crystal & case & theory & remark & result \\
\hline
amorphous GeSe2 & one triplet O2 molecule, at one cell's bottleneck, in a ring of 10 Ge and 10 Se atoms, centred 2.5 Å from the nearest atom of the undisturbed glass, closest contact O to Se 2.89 Å & transition-state theory on r²SCAN+rVV10 & not checked against measurements; a learned potential made the glass; the search can miss sites where the gas takes an electron or reacts; the top is approximate, as no saddle converged; uncertain by an order of magnitude or more; a real film may be far more permeable & decimal logarithm of the permeability P (mol m⁻¹ s⁻¹ Pa⁻¹) of that simulation cell in the dilute-gas limit at 25 °C -19.2; decimal logarithm of the permeability P (mol m⁻¹ s⁻¹ Pa⁻¹) of that simulation cell in the dilute-gas limit at 200 °C -17.5; decimal logarithm of the permeability P (mol m⁻¹ s⁻¹ Pa⁻¹) of that simulation cell in the dilute-gas limit at 400 °C -16.5 \\
a-TiSi$_{2}$O$_{6}$ & one He atom & transition-state theory on PBE0-D3(BJ) on r²SCAN+rVV10 geometries & not checked against measurements; a learned potential made the glass; uncertain by an order of magnitude or more; a real film may be far more permeable & dilute-gas permeability at 25 °C (log10 of the value in mol/(m s Pa), median of 5 cells) -17.7; dilute-gas permeability at 200 °C (log10 of the value in mol/(m s Pa), median of 5 cells) -16.0; dilute-gas permeability at 400 °C (log10 of the value in mol/(m s Pa), median of 5 cells) -15.1; dilute-gas permeability at 900 °C (log10 of the value in mol/(m s Pa), median of 5 cells) -14.2 \\